1. iron vanadium telluride FeVTe2 [P-3m1, #164]: HSE E_form -0.66 eV atom⁻¹
2. praseodymium uranium nitride Pr7UN8 [Fm-3m, #225]: r2SCAN+rVV10 E_form -1.61 eV atom⁻¹